At the time-dependent r2SCAN level, LiAlSiS$_{4}$ in P$\bar{4}$2c shows an energy of the dominant peak in the electron energy-loss spectrum from time-dependent DFT of 17.7 eV. At the time-dependent r2SCAN level, Sr3MgIrO6 in R-3c shows an energy of the dominant peak in the electron energy-loss spectrum from time-dependent DFT of 32.5 eV.